DFT-HSE06 predicts that zirconium beryllium silicide (ZrBeSi) (space group P63/mmc) has a calculated gap between filled and empty levels of 0.000 eV.
PBE+D3(BJ) gives a neutral Ge monovacancy (V(Ge)) in GeS2 (space group P42/nmc) (calculated in a cell of 24 atoms) a calculated gap between filled and empty levels of 0.023 eV.